Computed values

Formula; Space group; Method; Electronic density of states near the Fermi level (within about 0.2 eV) [states/eV per atom]
TiSnS2Se2; C2/m; HSE06 hybrid DFT; 0.114
PtSi2; C2/m; r2SCAN meta-GGA; 0.183